DFT results

rhombohedral RbNbCl6 (space group R-3m); r2SCAN; calculated bandgap energy: 2.23 eV